DFT results

At the r2SCAN level, intermetallic Fe6RuAl8 in P4/mmm shows a formation energy of -0.25 eV per atom.

At the r2SCAN level, RbNdNb2O6 (rubidium neodymium niobium oxide) in P-1 (ISPIN = 1) shows a formation energy of -2.91 eV per atom.

At the r2SCAN+rVV10 level, GaZrO4 (gallium zirconium oxide) in C2/m shows a formation energy of -2.71 eV per atom.

According to r2SCAN, intermetallic Co4Ni3Rh9Al8 in Pmma has a formation energy of -0.76 eV per atom.

According to r2SCAN+rVV10, Li2HgSnSe4 in Pmn21 has a formation energy of -0.79 eV per atom.

At the r2SCAN level, Rh5AuC4 (rhodium gold carbide) in P21/m shows a formation energy of 0.12 eV per atom.

According to r2SCAN, intermetallic Nb2MnFe3 in P63/mmc has a formation energy of -0.03 eV per atom.

At the r2SCAN+rVV10 level, CuAl2SiTe6 in P3 shows a formation energy of -0.21 eV per atom.